Simulation summary

At the r2SCAN-D4/SMD//B3LYP-D4 level, the aqueous cleavage of the Ge-Ge bond of Ge(GeH3)(OH)2-GeH3 (a cluster model of germanium) by HF with HCl (3 further explicit waters, etchant at 1 mol/L, its parts already together, associative path) (remark: this method missed its lab check) shows a Gibbs free energy of association of the separated reactants into the reactant complex at 25 °C of 3.5 kJ mol⁻¹, a Gibbs activation energy ΔG‡ of TS1 measured from the separate reactants (3 H transfers with formation of the Ge-F bond, 25 °C) of 22.3 kJ mol⁻¹, a relative free energy ΔG of the adduct IM1 at 25 °C (separated reactants taken as zero) of 8.6 kJ mol⁻¹, a Gibbs free energy of TS2 (Ge–Ge cleavage with 2 H transfers) relative to the separated reactants at 25 °C of 134.2 kJ mol⁻¹, a ΔG(IM2) relative to isolated reactants (bond cleaved, new group on central atom, T = 25 °C) of 117.7 kJ mol⁻¹ and a G(TS3, 2 H transfers) − ΣG(isolated reactants) at 25 °C of 118.6 kJ mol⁻¹.

At the ωB97M-V/C-PCM//B3LYP-D4 level, Si–C scission (cluster: Si(OSiH$_{3}$)(OH)$_{2}$-CH$_{3}$, model for: low-k OSG, etchant: aq. HF$_{2}$⁻) (3 further explicit waters, etchant at 1 mol/L, associative path) (remark: this method missed its lab check) shows a Gibbs free energy of association of the separated reactants into the reactant complex at 25 °C of 16.5 kJ mol⁻¹, a first transition-state free energy with respect to infinitely separated reactants (silicon–fluorine bond formation and hydrogen transfer, 25 °C) of 98.0 kJ mol⁻¹, a ΔG(INT) vs. separated reactants (adduct, 25 °C) of 51.4 kJ mol⁻¹, a Gibbs free energy of TS2 (Si–C bond cleavage with H transfer) relative to the separated reactants at 25 °C of 163.2 kJ mol⁻¹ and a ΔG$_{PC}$ relative to isolated reactants (T = 25 °C) of -88.6 kJ mol⁻¹.